MoH2(EtCp)2 adsorbed on Mo(110) precovered with 9.1 H per nm² (surface cell area 1.75 nm²) was studied in rev-vdW-DF2 (remark: an adsorbate's ring lies on the surface, and has nearly left its metal), where its net Bader charge on the adsorbate equals -1.35 e, its work function change on adsorption equals -1.04 eV and its highest harmonic wavenumber of the adsorbate equals 3145 cm-1. Within rev-vdW-DF2, atomic Al adsorbed on Al/Rh-terminated RhAl(110) precovered with 5.9 Cl per nm² (surface cell area 1.01 nm²) (remark: an adsorbed state may be short-lived) is found to have a net Bader charge on the adsorbate of 1.09 e, a work function change on adsorption of -0.39 eV and a highest harmonic wavenumber of the adsorbate of 275 cm-1. SiMe3(NHSiMe3) adsorbed on θ-TaN(0001), with a full layer of NH in the places of the next N (associative (non-dissociative) adsorption at 1.12 nm⁻²) was studied in r2SCAN+rVV10 (remark: an idealized termination), where its net Bader charge on the adsorbate equals -0.01 e and its work function change on adsorption equals 0.21 eV. CH4/NbSi2(10-12) (Si termination, CH3 precoverage 7.8 nm⁻²) (surface cell area 1.53 nm²) was studied in rev-vdW-DF2 (remark: the surface itself rearranges; may include a further rebuilding of the surface), where its net Bader charge on the adsorbate equals 0.00 e, its work function change on adsorption equals -0.01 eV and its highest harmonic wavenumber of the adsorbate equals 3056 cm-1. SiH2I/Mo3Si(110) (Si termination, N(CH3)2 precoverage 3.7 nm⁻²) (surface cell area 1.35 nm²) was studied in rev-vdW-DF2 (remark: the search may have missed a lower arrangement of the layer), where its net Bader charge on the adsorbate equals -0.42 e, its work function change on adsorption equals 0.58 eV and its highest harmonic wavenumber of the adsorbate equals 2026 cm-1. Within rev-vdW-DF2, Ti(N(CH3)2)2Cp adsorbed on Si/Ti-terminated C54-TiSi2(131) (axes a < b < c) is found to have a net Bader charge on the adsorbate of -0.06 e, a work function change on adsorption (one adsorbate per 1.84 nm²) of -0.63 eV and a highest harmonic wavenumber of the adsorbate of 3159 cm-1. Within rev-vdW-DF2, H2O2 on PF3-precovered Ir(111) (2.9 PF3/nm²) (surface cell area 1.03 nm²) is found to have a net Bader charge on the adsorbate of 0.03 e, a work function change on adsorption of -0.02 eV and a highest harmonic wavenumber of the adsorbate of 3465 cm-1. HBr on unpassivated Ge(111) (2×2) with adatoms and rest atoms (associative (non-dissociative) adsorption at 0.60 nm⁻²) was studied in r2SCAN+rVV10 (remark: at best metastable, as a reacted form is lower in r2SCAN+rVV10), where its net Bader charge on the adsorbate equals -0.16 e and its vacuum level shift on adsorption equals 0.29 eV. Within r2SCAN+rVV10, CH4/α-cristobalite SiO2(101) with 4.9 NH2 nm⁻² (associative (non-dissociative) adsorption at 0.61 nm⁻²) (remark: the surface is metastable, as it has a lower form) is found to have a net Bader charge on the adsorbate of 0.00 e and a vacuum level shift on adsorption of 0.04 eV. CH2 adsorbed on Al-terminated Ni2Al3(10-11) was studied in rev-vdW-DF2, where its net Bader charge on the adsorbate equals -1.36 e, its work function change on adsorption (one adsorbate per 1.21 nm²) equals 0.18 eV and its highest harmonic wavenumber of the adsorbate equals 2989 cm-1. Within rev-vdW-DF2, Ru(PF3)3 adsorbed on Al/Ru-terminated RuAl(110) is found to have a net Bader charge on the adsorbate of -0.80 e, a work function change on adsorption (one adsorbate per 1.77 nm²) of 0.41 eV and a highest harmonic wavenumber of the adsorbate of 837 cm-1. Hf(HF)NF2/HfN(100) with mixed Hf/N termination was studied in rev-vdW-DF2, where its net Bader charge on the adsorbate equals -0.89 e, its work function change on adsorption (one adsorbate per 1.03 nm²) equals 0.41 eV and its highest harmonic wavenumber of the adsorbate equals 3182 cm-1. N2H4 adsorbate on a substrate-free WS2 monolayer (associative (non-dissociative) adsorption at 0.72 nm⁻²) was studied in r2SCAN+rVV10, where its net Bader charge on the adsorbate equals 0.02 e and its vacuum level shift on adsorption equals -0.22 eV. Zr(N(CH3)2)Cp adsorbed on Al-terminated D023-ZrAl3(110) was studied in rev-vdW-DF2, where its net Bader charge on the adsorbate equals 0.02 e, its work function change on adsorption (one adsorbate per 1.47 nm²) equals -0.56 eV and its highest harmonic wavenumber of the adsorbate equals 3151 cm-1. CO adsorbed on TiN(111) terminated by a complete F layer on the sites of the next N layer (associative (non-dissociative) adsorption at 1.08 nm⁻²) was studied in r2SCAN+rVV10 (remark: an idealized termination; a bond of the surface opens), where its net Bader charge on the adsorbate equals -1.35 e and its work function change on adsorption equals 0.70 eV. Within rev-vdW-DF2, H* on Ru(10-15) with 11.8 pre-adsorbed H* per nm² (surface cell area 1.69 nm²) is found to have a net Bader charge on the adsorbate of -0.15 e, a work function change on adsorption of -0.13 eV and a highest harmonic wavenumber of the adsorbate of 1483 cm-1. a SiHC(CH3)(NCH3)2 surface species on NiSi(010) with Ni and Si in the outermost layer (axis lengths b < a < c) was studied in rev-vdW-DF2, where its net Bader charge on the adsorbate equals -1.17 e, its work function change on adsorption (one adsorbate per 1.16 nm²) equals -0.77 eV and its highest harmonic wavenumber of the adsorbate equals 3036 cm-1. Within rev-vdW-DF2, SiH3SiHSiH3* on Co/Si-terminated CoSi(100) bearing 1.3 pre-adsorbed N,N′-diisopropylacetamidinate (iPr-amd) ligands per nm² (1.56 nm² cell, iPr-amd: N,N'-diisopropylacetamidinate) is found to have a net Bader charge on the adsorbate of -0.12 e, a work function change on adsorption of 0.10 eV and a highest harmonic wavenumber of the adsorbate of 2175 cm-1. H* on O-precovered, Al/Ni-terminated NiAl(110) (6.4 O/nm²) (surface cell area 0.94 nm²) was studied in rev-vdW-DF2 (remark: the search may have missed a lower arrangement of the layer), where its net Bader charge on the adsorbate equals -0.44 e, its work function change on adsorption equals 0.00 eV and its highest harmonic wavenumber of the adsorbate equals 1110 cm-1. MeCp-precovered Rh(111) (1.9 ligands/nm²) with adsorbed N2H4 (surface cell area 1.57 nm²) was studied in rev-vdW-DF2, where its net Bader charge on the adsorbate equals 0.16 e, its work function change on adsorption equals -0.07 eV and its highest harmonic wavenumber of the adsorbate equals 3386 cm-1. Within rev-vdW-DF2, SiH3N(CH3)2 adsorbed on Si-terminated tetragonal WSi2(112) precovered with 9.6 CO per nm² (surface cell area 1.24 nm²) (remark: the surface itself rearranges; the layer rearranges into a lower form than its reference; an adsorbed state may be short-lived; the layer has a lower arrangement that the search missed; the search may have missed a lower arrangement of the layer; may include a further rebuilding of the surface; the layer is metastable) is found to have a net Bader charge on the adsorbate of 0.17 e, a work function change on adsorption of -1.21 eV and a highest harmonic wavenumber of the adsorbate of 3037 cm-1. Within rev-vdW-DF2, Ir(CH2CHCH2)(CH2CHCH)(ads) on (Al,Ir)-terminated IrAl(110) with AlCl(ads) already present at 5.9 nm⁻² (surface cell area 1.02 nm²) (remark: the layer rearranges into a higher form than its reference, and a lower one may exist; an adsorbed state may be short-lived) is found to have a net Bader charge on the adsorbate of -1.84 e, a work function change on adsorption of -1.16 eV and a highest harmonic wavenumber of the adsorbate of 3221 cm-1. Al(CH3CH(CH2)CH3) adsorbed on Al/Cu-terminated η2-CuAl(001) (axes b < c < a) was studied in rev-vdW-DF2, where its net Bader charge on the adsorbate equals 0.50 e, its work function change on adsorption (one adsorbate per 1.23 nm²) equals 0.09 eV and its highest harmonic wavenumber of the adsorbate equals 3001 cm-1. Within r2SCAN+rVV10, ZnEt2 adsorbed on bare tetragonal W2N(001), of the β-Mo2N type (associative (non-dissociative) adsorption at 0.68 nm⁻²) (remark: the surface is metastable, as it has a lower form; at best metastable, as a reacted form is lower in r2SCAN+rVV10) is found to have a net Bader charge on the adsorbate of -0.40 e and a work function change on adsorption of -0.22 eV.